compound  theory  remark  segregation energy from its most stable site in bulk Mo (negative if bound) [eV]
F diffusion along the Σ3(111)[1-10] symmetric tilt GB in bcc Mo  DFT-r2SCAN  this method missed its lab check  -2.43